When single Ta atom on Se-deficient freestanding monolayer 1H-WSe2, one Se atom removed from the top surface is calculated with rev-vdW-DF2 on r2SCAN+rVV10 geometries (remark: not checked against measurements; from below, a trap on the path costs more to leave; assumes that the spin changes freely), the through-layer migration barrier for an atom landing on the upper face, relative to its landing site is 4.68 eV and the energy barrier for penetration through the sheet from below, measured from the landing site is 0.01 eV.
We ran HSE06 on r2SCAN geometries on a Zn atom (bonded to 4 O; 3.64 Å from the defect) at an O vacancy (charge +2; the missing O was bonded to 1 In and 2 Zn; nearest metals In at 2.2 Å, Zn at 2.4 Å, Zn at 2.5 Å, Ga at 2.7 Å and Ga at 2.8 Å) in amorphous InGaZnO4 (remark: such values missed their lab check; a learned potential made the glass) and found that its zinc-67 quadrupolar coupling C_Q is -29.7 MHz.
When a single Pt adatom on clean Si(100)-p(2×2) with buckled dimers (allowing chemical reaction with the surface) is calculated with DFT-PBEsol (remark: the same calculation in r2SCAN+rVV10 missed its lab check; an atom lies within the surface; it reacts with the surface, and a lower structure may well be missing; the program warned about an electronic state), the energy released on adsorbing a free atom from vacuum (positive if exothermic) is 6.21 eV.
When the reactant complex of the gas-phase reaction Mo(cyclo[CH2CHCHCHCHCHCH])(CO)2 + SiF(OH)(OSiH3)2 → MoH(cyclo[CH2CHCHCHCHCHCH])(OSiF(OSiH3)2)(CO)2 (singlet; second reactant: a molecular model of a silanol beside a fluoride; surface modeled: silica) is calculated with PBE0-D3(BJ)//ωB97X-D3(BJ) (remark: not checked against measurements), the relative enthalpy at 298 K (vs. separated reactants) is -89.4 kJ/mol.
When the solution-phase equilibrium C3H5O3⁻ + [Ni(H2O)6]²⁺ ⇌ [Ni(C3H5O3)(H2O)4]⁺ + 2 H2O (solvent: water) (ligand, in any protonation state: L-lactate) is calculated with ωB97M-V/C-PCM//B3LYP-D4 with no outer waters (remark: the same calculation in ωB97M-V/SMD missed its lab check), the log K for binding at 25 °C is 10.0.
When the gas-phase reaction ZnMe(OSiH3) → ZnMe + OSiH3 is calculated with r2SCAN-D4//PBE0-D3(BJ) (remark: not checked against measurements), the bond dissociation energy at 298 K (as an enthalpy) is 434.7 kJ/mol.
We ran DFT (r2SCAN) on layer-ordered wurtzite AlN with Sc on 25% of cation sites, filling one basal plane after the next adjacent one (Al36Sc12N48 cell at its equilibrium lattice parameters) (remark: the same calculation in r2SCAN+rVV10 missed its lab check) and found that its k_t² is 6.0 %.
When an In atom (bonded to 6 O; 3.13 Å from the defect) at an O vacancy holding two H (charge +2; as one H on metal and a hydroxyl; the missing O was bonded to 3 In; nearest metals In at 2.1 Å, In at 2.5 Å, Zn at 2.8 Å, In at 2.9 Å and Zn at 3.4 Å) in amorphous phase of In-Ga-Zn-O with 4:2:3 cation stoichiometry is calculated with DFT (r2SCAN) (remark: such values missed their lab check, which had only other elements; a learned potential made the glass), the ¹¹⁵In NMR quadrupolar coupling parameter C_Q is -113 MHz and the asymmetry η_Q of the quadrupole coupling tensor is 0.33.
We ran RPBE on one adsorbed Ir atom at an A-type step (square microfacet) of Ir(111) with an alternating Ir–Ta step edge (remark: the same calculation in r2SCAN+rVV10 missed its lab check on metal adatoms; the added element's arrangement is assumed) and found that its adsorption energy at the base of the step, with respect to an isolated atom (negative means binding) is -6.481 eV.
We ran DD-RSH-CAM on As on Al's site in zinc-blende AlP in F-43m and found that its highest stable defect charge state is 2 e and its minimum stable charge state is 0.00 e.
When an O atom (bonded to 4 Zn at 1.92 to 1.99 Å) in amorphous phase of In-Ga-Zn-O with 1:1:4 cation stoichiometry (quenched, defect-free, sample ID 2) is calculated with DFT (r2SCAN) (remark: such values missed their lab check; a learned potential made the glass), the nuclear quadrupole coupling constant C_Q of ¹⁷O is -0.56 MHz and the asymmetry η_Q of the quadrupole coupling tensor is 0.42.
We ran RPBE on r2SCAN geometries on Mo solute atom at an Ru lattice site, coherent TB on (10-11), in hexagonal ruthenium in P6_3/mmc (remark: not checked against measurements) and found that its E_seg at the tighter in-plane site of the fault, negative for binding is 0.104 eV and its segregation energy at the lowest-energy site near the fault (negative = bound) is -0.182 eV.
When the gas-phase dissociative ionization e⁻ + WCp2H2 → WCp2H⁺ + H + 2 e⁻ is calculated with PBE0-D3(BJ)//ωB97X-D3(BJ) (remark: not checked against measurements), the thermochemical threshold at 0 K is 8.91 eV.
When S on O's site next to interstitial H in wurtzite ZnO in P63mc (charge +1, Cs symmetry) is calculated with DFT (r2SCAN) (remark: further local modes may be missing), the H-O bond distance at the defect site is 0.976 Å and the total spin magnetic moment is 0 Bohr magnetons.
We ran optB88-vdW//rev-vdW-DF2 on Al(C2H5)F* → AlF* + C2H5* on the Al-terminated γ-TiAl (110) surface (remark: this method puts whole depositions too far uphill) and found that its surface reaction energy ΔE, each adsorbate in its own cell is 0.55 eV.
When the etch step (*O)2Si(OH)2 + HF(g) + H2O(g) → (*O)SiF(OH)2 + *OH + H2O(g) (HF breaking the Si-O back bond, with H2O as the proton's relay) on α-quartz SiO2(0001) with a geminal silanol density of 9.7 × 10^14 OH/cm² (1.44 nm^2 surface supercell) is calculated with rev-vdW-DF2//r2SCAN+rVV10 (remark: not checked against measurements; a better way to the gas may need less), the desorption energy (E_des) of the gas-phase product is 0.59 eV.
When MoO2(NH)Cl* → MoO2(HCl)N* on the Mo/N-terminated β-Mo2N(001) surface is calculated with harmonic transition-state theory on rev-vdW-DF2 (remark: this method missed its lab check on barriers), the log₁₀ of the backward rate constant k_b (s⁻¹) at 300 °C is 12.0.
When sulfur replacing rhodium at the 60-degree (1/2)⟨110⟩ dislocation in cubic rhodium in Fm-3m (dislocation with b = 1/2⟨110⟩ lying along ⟨110⟩ in the (111) slip plane, defect–image distance 8.0 Å along the line) is calculated with r2SCAN on PBEsol geometries (remark: this method missed its lab check in other metals), the E_b to the dislocation, positive if attractive is 0.83 eV.
When (Al, V)-codoped t-ZrO2 (P42/nmc) with dopants on 9.38% and 9.38% of cation sites, respectively (zero stress, one Zr26Al3V3O64 special quasirandom structure (SQS)) is calculated with DFT-PBEsol (remark: not checked against measurements; the tetragonal cell is distorted, and is tetragonal only on average), the pseudocubic short-axis length is 5.013 Å, the intermediate pseudocubic lattice parameter is 5.015 Å and the max(a_pc, b_pc, c_pc) is 5.236 Å.
We ran HSE06-D3(BJ)//r2SCAN+rVV10 on the reaction O-H* + MoCl5 → O-MoCl4* + HCl at a full inhibitor layer of ethanol (bound by EtOH + OH* → C2H5O* + H2O; 5.4 per nm²) on amorphous Al2O3 with 7.2 OH per 100 Å² of surface (simulation cell cross-section 1.11 nm²) (remark: not checked against measurements; from a constrained structure, not a true saddle; one patch of a glass that a learned potential made; the slab has a lower form) and found that its ΔE‡ relative to the separated reactants is 1.05 eV, its energy barrier with respect to the adsorbed state is 2.04 eV and its ΔE_TS, inhibited minus uninhibited surface, each at its best site is 2.50 eV.
When Mo/Si-terminated A15 Mo3Si(100) with a flat, clean surface (slab supercell with a 95 Å² surface area per side) is calculated with DFT (r2SCAN), the relaxation of the surface layer spacing d_12 (positive if it expands) is -28.2 %.
We ran r2SCAN on rescaled PBEsol geometries on a free-standing (11-20) slab, 0.74 nm thick, of hexagonal cobalt in P6_3/mmc (number of atomic layers N = 6) and found that its maximum atomic magnetic moment is 2.03 Bohr magnetons, its lowest site magnetic moment (largest moment taken as positive) is 1.79 Bohr magnetons and its signed sum of atomic magnetic moments in the 12-atom cell is 22.68 Bohr magnetons.
We ran r2SCAN+rVV10 on SO2 adsorbed on bare TiN(100) (coverage 0.86 per nm², intact) and found that its total Bader charge summed over the adsorbate atoms, net of nuclear charge is -1.23 e and its work function change upon adsorption is 0.96 eV.
When an In atom (neighbours O at 2.07, 2.15, 2.21, 2.23 and 2.24 Å; nearest metal Zn at 3.16 Å; 5.44 Å from the defect) at an O vacancy (charge +1; the missing O was bonded to 1 In, 1 Ga and 1 Zn; nearest metals In at 2.3 Å, Zn at 2.3 Å, Ga at 2.6 Å, Zn at 3.2 Å and Ga at 3.6 Å) in amorphous phase of In-Ga-Zn-O with 1:3:2 cation stoichiometry is calculated with DFT (r2SCAN) (remark: a learned potential made the glass; it may ionize in a larger cell; this form is never the stable one in HSE06), the atomic s spin population ρ_s in the PAW sphere is 0.003 electrons, the p component of the local spin magnetization in the PAW sphere is 0.000 electrons and the d-projected spin population within the atomic PAW sphere is 0.000 electrons.
When the first intermediate in the aqueous cleavage of the Si-O bond of Si(OSiH3)2F-OSiH3 (a cluster model of SiO2) by H3PO4 with H3O⁺ (3 further explicit waters, etchant at 1 mol/L, its parts already together, associative path; at this point: adduct) is calculated with ωB97M-V/SMD//B3LYP-D4, the Wiberg bond index (WBI) for the Si-O bond to the departing group is 0.72, the charge of the central Si in Knizia's intrinsic atomic orbital scheme is 1.91 e and the IAO partial charge of the leaving oxygen atom is -1.01 e.
When YSi in Cmcm (0.2 at.% excess Si) is calculated with RPBE + transition-state theory with r2SCAN vibrations (remark: the same calculation in r2SCAN missed its lab check on diffusion in compounds; a lower path may exist), the activation energy for net-transport (not tracer) diffusion of Y along the a axis at 300 °C is 1.90 eV, the log10 of the mass-transport (non-tracer) diffusion coefficient of Y along the a axis in cm²/s at 100 °C is -31.3, the log10 of the mass-transport (non-tracer) diffusion coefficient of Y along the a axis in cm²/s at 300 °C is -22.3 and the log10 of the mass-transport (non-tracer) diffusion coefficient of Y along the a axis in cm²/s at 400 °C is -19.8.
We ran HSE06 on r2SCAN geometries on crystalline InAs (F-43m) containing 6.25 Cd_In impurities per hundred In sites (1.1×10²¹ cm⁻³) (periodically repeated neutral impurity, at the pure host's r2SCAN+rVV10 lattice constants, SOC not included) (remark: not checked against measurements) and found that its cell volume times rms matrix element of the dopant potential between valence states separated by 0.73 Å⁻¹ and lying 0.26 eV from the band edge is 68 eV Å³.
We ran RPBE//rev-vdW-DF2 on the reaction CHCCHCHCCH* + O* → CHCCHCHCC* + OH* on the Mo(111) surface and found that its E_TS − E_IS, with the reactants adsorbed separately as the initial state is 1.12 eV.
We ran r2SCAN+rVV10 on Y-doped wurtzite GaN with Y on 33.3% of cation sites (zero stress, one Ga32Y16N48 special quasirandom structure (SQS)) and found that its crystal density is 5.652 g/cm3, its effective polar phonon frequency normal to the c axis is 483 cm⁻¹ and its effective polar phonon frequency along c is 397 cm⁻¹.
When gaseous AlH3(py)⁻ (doublet, anion of: trihydrido(pyridine)aluminium) is calculated with ωB97X-D3(BJ), the q_Hirshfeld(Al) is 0.24 e, the net Hirshfeld charge on each monatomic H ligand of the central Al is -0.24 e, the Hirshfeld charge on the pyridine ligand is -0.53 e, the unpaired spin population on aluminum from Hirshfeld analysis is 0.02, the Hirshfeld spin population of each monatomic H ligand on the central Al is 0 and the Hirshfeld spin population on the pyridine ligand is 0.97.
We ran DD-RSH-CAM on gallium-site zinc (Zn_Ga) in zinc-blende gallium phosphide (remark: this method missed its lab check) and found that its highest stable defect charge state is 0.00 e and its minimum stable charge state is -1 e.
When tBuCOOH adsorbed on bare α-MoO3(010) (0.77 intact molecules per nm²) is calculated with RPBE-D3//r2SCAN+rVV10, the adsorption energy E_ads (negative = exothermic) is -0.41 eV.